Simulation summary

a-SiO2 (4.1 F/nm²), etch step (*O)3SiF + CF2(g) → (*O)2SiF-CF2-*O (CF2 inserting into the Si-O back bond), reactive Si starting with F, O, O, O neighbours at 1.56, 1.61, 1.62, 1.64 Å, losing its 1.62 Å bond, 1.45 nm² simulation cell; transition-state theory on HSE06-D3(BJ)//r²SCAN+rVV10 (remark: r2SCAN+rVV10 missed its lab check on barriers; one patch of a glass that a learned potential made; one site of one small amorphous model; the surface is metastable, as it has a lower form); log10 of the rate of crossing the barrier in s⁻¹ (from the gas at 1 Torr, per free site, 25 °C) -7.7; log10 of the rate of crossing the barrier in s⁻¹ (from the gas at 1 Torr, per free site, 250 °C) -4.1; log10 of the rate of crossing the barrier in s⁻¹ (from the gas at 1 Torr, per free site, 600 °C) -1.9; log10 of the rate constant of crossing the barrier in s⁻¹ (from the adsorbed state, 25 °C) -0.9; log10 of the rate constant of crossing the barrier in s⁻¹ (from the adsorbed state, 250 °C) 4.2
Ge(110), with one H on each top Ge atom, etch step (*Ge)(*GeH)2Ge(CH3) + HCl(g) → (*Ge)(*GeH)GeCl(CH3) + *GeH2 (HCl breaking the Ge-Ge chain bond), 1.36 nm² cell; transition-state theory on RPBE//r²SCAN+rVV10 (remark: r2SCAN+rVV10 missed its lab check on barriers; a lower path may exist); log10 of the rate of crossing the barrier in s⁻¹ (from the gas at 1 Torr, per free site, 25 °C) -30.6; log10 of the rate of crossing the barrier in s⁻¹ (from the gas at 1 Torr, per free site, 250 °C) -15.9; log10 of the rate of crossing the barrier in s⁻¹ (from the gas at 1 Torr, per free site, 600 °C) -8.0
Si(100)-2×1 with the dangling bond of every dimer atom saturated by one F, etch step Br2(g) → Br (on a further Si) + Br (on a further Si), with the surface's Si-Si parted (the first reaction of Br2 near the Si-Si back bond of (*Si)SiF3; once the site has reacted with 2 F2), A_cell = 1.18 nm²; transition-state theory on HSE06-D3(BJ)//r²SCAN+rVV10 (remark: r2SCAN+rVV10 missed its lab check on barriers; another bond may react more easily); log10 of the rate of crossing the barrier in s⁻¹ (from the gas at 1 Torr, per free site, 25 °C) -3.9; log10 of the rate of crossing the barrier in s⁻¹ (from the gas at 1 Torr, per free site, 250 °C) -1.4; log10 of the rate of crossing the barrier in s⁻¹ (from the gas at 1 Torr, per free site, 600 °C) 0.0; log10 of the rate constant of crossing the barrier in s⁻¹ (from the adsorbed state, 25 °C) 2.4; log10 of the rate constant of crossing the barrier in s⁻¹ (from the adsorbed state, 250 °C) 6.5; log10 of the rate constant of crossing the barrier in s⁻¹ (from the adsorbed state, 600 °C) 8.7